First-principles data

DFT-r2SCAN run on BiTeO4 (C2) finished: maximum longitudinal piezoelectric stress coefficient = 2.97 C/m2, effective d_33 along the optimum direction = 40.0 pC/N, maximum shear piezoelectric charge constant = 94.1 pC/N, magnitude of the hydrostatic piezoelectric coefficient d_h = 14.2 pC/N, maximum longitudinal piezoelectric voltage coefficient g_33* = 77.0 mV m/N, largest electromechanical coupling k_t² = 15.7 %
DFT-r2SCAN run on kesterite Ag2ZnGeS4 finished: maximum longitudinal piezoelectric stress coefficient = 0.33 C/m2, effective d_33 along the optimum direction = 7.4 pC/N, maximum shear piezoelectric charge constant = 16.7 pC/N, magnitude of the hydrostatic piezoelectric coefficient d_h = 0.0 pC/N, maximum longitudinal piezoelectric voltage coefficient g_33* = 86.2 mV m/N, largest electromechanical coupling k_t² = 1.3 %
r²SCAN+rVV10 and r²SCAN run on ZnSiSb2 (I-42d) finished: maximum longitudinal piezoelectric stress coefficient = 0.07 C/m2, effective d_33 along the optimum direction = 0.8 pC/N, maximum shear piezoelectric charge constant = 2.5 pC/N, magnitude of the hydrostatic piezoelectric coefficient d_h = 0.0 pC/N, maximum longitudinal piezoelectric voltage coefficient g_33* = 5.7 mV m/N, largest electromechanical coupling k_t² = 0.0 %
DFT-r2SCAN run on Cu2ZnSnS4 (Pmn21) finished: maximum longitudinal piezoelectric stress coefficient = 0.27 C/m2, effective d_33 along the optimum direction = 2.8 pC/N, maximum shear piezoelectric charge constant = 4.3 pC/N, magnitude of the hydrostatic piezoelectric coefficient d_h = 0.6 pC/N, maximum longitudinal piezoelectric voltage coefficient g_33* = 26.2 mV m/N, largest electromechanical coupling k_t² = 0.4 %
DFT-r2SCAN run on BaCa2WN4 (Pmn21) finished: maximum longitudinal piezoelectric stress coefficient = 0.68 C/m2, effective d_33 along the optimum direction = 17.9 pC/N, maximum shear piezoelectric charge constant = 27.1 pC/N, magnitude of the hydrostatic piezoelectric coefficient d_h = 2.7 pC/N, maximum longitudinal piezoelectric voltage coefficient g_33* = 142 mV m/N, largest electromechanical coupling k_t² = 3.8 %
DFT-r2SCAN run on copper zinc silicon selenide (Cu2ZnSiSe4) (I-4) finished: maximum longitudinal piezoelectric stress coefficient = 0.05 C/m2, effective d_33 along the optimum direction = 0.6 pC/N, maximum shear piezoelectric charge constant = 1.4 pC/N, magnitude of the hydrostatic piezoelectric coefficient d_h = 0.0 pC/N, maximum longitudinal piezoelectric voltage coefficient g_33* = 6.7 mV m/N, largest electromechanical coupling k_t² = 0.0 %
DFT-r2SCAN run on CuAl3P2Se2 (P-4m2) finished: maximum longitudinal piezoelectric stress coefficient = 0.03 C/m2, effective d_33 along the optimum direction = 0.3 pC/N, maximum shear piezoelectric charge constant = 0.8 pC/N, magnitude of the hydrostatic piezoelectric coefficient d_h = 0.0 pC/N, maximum longitudinal piezoelectric voltage coefficient g_33* = 3.3 mV m/N, largest electromechanical coupling k_t² = 0.0 %
r²SCAN+rVV10 and r²SCAN run on KZnAs (P-6m2) finished: maximum longitudinal piezoelectric stress coefficient = 0.12 C/m2, effective d_33 along the optimum direction = 1.5 pC/N, maximum shear piezoelectric charge constant = 2.9 pC/N, magnitude of the hydrostatic piezoelectric coefficient d_h = 0.0 pC/N, maximum longitudinal piezoelectric voltage coefficient g_33* = 11.7 mV m/N, largest electromechanical coupling k_t² = 0.1 %
r²SCAN+rVV10 and HSE06 run on RbVP2S7 (C2) finished: maximum longitudinal piezoelectric stress coefficient = 0.34 C/m2, effective d_33 along the optimum direction = 8.1 pC/N, maximum shear piezoelectric charge constant = 19.9 pC/N, magnitude of the hydrostatic piezoelectric coefficient d_h = 1.7 pC/N, maximum longitudinal piezoelectric voltage coefficient g_33* = 72.5 mV m/N, largest electromechanical coupling k_t² = 1.4 %
r²SCAN+rVV10 and r²SCAN run on hexagonal barium bromide finished: maximum longitudinal piezoelectric stress coefficient = 0.41 C/m2, effective d_33 along the optimum direction = 15.9 pC/N, maximum shear piezoelectric charge constant = 31.9 pC/N, magnitude of the hydrostatic piezoelectric coefficient d_h = 0.0 pC/N, maximum longitudinal piezoelectric voltage coefficient g_33* = 167 mV m/N, largest electromechanical coupling k_t² = 3.7 %
DFT-r2SCAN run on Sr6Y2Al4O15 (C2) finished: maximum longitudinal piezoelectric stress coefficient = 0.51 C/m2, effective d_33 along the optimum direction = 4.0 pC/N, maximum shear piezoelectric charge constant = 6.8 pC/N, magnitude of the hydrostatic piezoelectric coefficient d_h = 2.6 pC/N, maximum longitudinal piezoelectric voltage coefficient g_33* = 24.8 mV m/N, largest electromechanical coupling k_t² = 0.9 %
DFT-r2SCAN run on LaYS2F2 (P4mm) finished: maximum longitudinal piezoelectric stress coefficient = 0.20 C/m2, effective d_33 along the optimum direction = 1.4 pC/N, maximum shear piezoelectric charge constant = 2.9 pC/N, magnitude of the hydrostatic piezoelectric coefficient d_h = 1.4 pC/N, maximum longitudinal piezoelectric voltage coefficient g_33* = 8.8 mV m/N, largest electromechanical coupling k_t² = 0.1 %
r²SCAN+U and HSE06 run on Ca2AlCrO5 (Ima2) finished: maximum longitudinal piezoelectric stress coefficient = 0.52 C/m2, effective d_33 along the optimum direction = 2.7 pC/N, maximum shear piezoelectric charge constant = 5.3 pC/N, magnitude of the hydrostatic piezoelectric coefficient d_h = 2.1 pC/N, maximum longitudinal piezoelectric voltage coefficient g_33* = 28.0 mV m/N, largest electromechanical coupling k_t² = 1.2 %
DFT-r2SCAN run on LuBiO3 (R3c) finished: maximum longitudinal piezoelectric stress coefficient = 4.44 C/m2, effective d_33 along the optimum direction = 97.2 pC/N, maximum shear piezoelectric charge constant = 179 pC/N, magnitude of the hydrostatic piezoelectric coefficient d_h = 50.1 pC/N, maximum longitudinal piezoelectric voltage coefficient g_33* = 149 mV m/N, largest electromechanical coupling k_t² = 51.2 %
r²SCAN+U and HSE06 run on LiNbO3-type LiUO3 finished: maximum longitudinal piezoelectric stress coefficient = 3.44 C/m2, maximum longitudinal piezoelectric voltage coefficient g_33* = 35.6 mV m/N
r²SCAN+rVV10 and r²SCAN run on BaAu2GeSe2S2 (C2) finished: maximum longitudinal piezoelectric stress coefficient = 0.12 C/m2, effective d_33 along the optimum direction = 4.0 pC/N, magnitude of the hydrostatic piezoelectric coefficient d_h = 1.3 pC/N, maximum longitudinal piezoelectric voltage coefficient g_33* = 37.8 mV m/N, largest electromechanical coupling k_t² = 0.3 %, largest thickness-shear coupling k² = 1.3 %
r²SCAN+rVV10 and r²SCAN run on HoAgTe2 (P-421m) finished: maximum longitudinal piezoelectric stress coefficient = 0.31 C/m2, effective d_33 along the optimum direction = 4.2 pC/N, maximum shear piezoelectric charge constant = 14.5 pC/N, magnitude of the hydrostatic piezoelectric coefficient d_h = 0.0 pC/N, maximum longitudinal piezoelectric voltage coefficient g_33* = 26.5 mV m/N, largest electromechanical coupling k_t² = 0.7 %
DFT-r2SCAN run on Zr3Ni3Sb4 (I-43d) finished: maximum longitudinal piezoelectric stress coefficient = 1.31 C/m2, effective d_33 along the optimum direction = 10.1 pC/N, maximum shear piezoelectric charge constant = 17.5 pC/N, magnitude of the hydrostatic piezoelectric coefficient d_h = 0.0 pC/N, maximum longitudinal piezoelectric voltage coefficient g_33* = 23.7 mV m/N, largest electromechanical coupling k_t² = 1.9 %
r²SCAN and HSE06 run on AuF4 (Fdd2) finished: maximum longitudinal piezoelectric stress coefficient = 0.17 C/m2, effective d_33 along the optimum direction = 4.3 pC/N, maximum shear piezoelectric charge constant = 4.2 pC/N, magnitude of the hydrostatic piezoelectric coefficient d_h = 5.6 pC/N, maximum longitudinal piezoelectric voltage coefficient g_33* = 138 mV m/N, largest electromechanical coupling k_t² = 2.7 %
r²SCAN+rVV10 and r²SCAN run on BaSrMgSb2 (Cmc21) finished: maximum longitudinal piezoelectric stress coefficient = 0.74 C/m2, effective d_33 along the optimum direction = 34.3 pC/N, maximum shear piezoelectric charge constant = 43.6 pC/N, magnitude of the hydrostatic piezoelectric coefficient d_h = 12.3 pC/N, maximum longitudinal piezoelectric voltage coefficient g_33* = 196 mV m/N, largest electromechanical coupling k_t² = 9.8 %
r²SCAN+U and HSE06 run on Zr11VO24 (Pmm2) finished: maximum longitudinal piezoelectric stress coefficient = 1.50 C/m2, effective d_33 along the optimum direction = 44.3 pC/N, maximum shear piezoelectric charge constant = 113 pC/N, magnitude of the hydrostatic piezoelectric coefficient d_h = 1.1 pC/N, maximum longitudinal piezoelectric voltage coefficient g_33* = 81.2 mV m/N, largest electromechanical coupling k_t² = 2.2 %
r²SCAN+rVV10 and r²SCAN run on ZnIn3AsTe4 (P1) finished: maximum longitudinal piezoelectric stress coefficient = 0.18 C/m2, effective d_33 along the optimum direction = 3.1 pC/N, maximum shear piezoelectric charge constant = 4.9 pC/N, magnitude of the hydrostatic piezoelectric coefficient d_h = 1.2 pC/N, maximum longitudinal piezoelectric voltage coefficient g_33* = 28.7 mV m/N, largest electromechanical coupling k_t² = 0.4 %
r²SCAN+U and HSE06 run on MnHf(AsO4)2 (I-4m2) finished: maximum longitudinal piezoelectric stress coefficient = 0.36 C/m2, effective d_33 along the optimum direction = 2.3 pC/N, maximum shear piezoelectric charge constant = 5.1 pC/N, magnitude of the hydrostatic piezoelectric coefficient d_h = 0.0 pC/N, maximum longitudinal piezoelectric voltage coefficient g_33* = 21.9 mV m/N, largest electromechanical coupling k_t² = 0.5 %
r²SCAN+rVV10 and r²SCAN run on Ga2S3 (I41md) finished: maximum longitudinal piezoelectric stress coefficient = 0.12 C/m2, effective d_33 along the optimum direction = 1.8 pC/N, maximum shear piezoelectric charge constant = 3.8 pC/N, magnitude of the hydrostatic piezoelectric coefficient d_h = 1.5 pC/N, maximum longitudinal piezoelectric voltage coefficient g_33* = 27.9 mV m/N, largest electromechanical coupling k_t² = 0.3 %